[HSE06] Ta5WPt2 in P-4m2 (remark: doubtful: it includes the strain energy of another functional's geometry): mixing energy relative to W3Pt and Ta3Pt in the Pm-3n structure = -13.17 meV atom⁻¹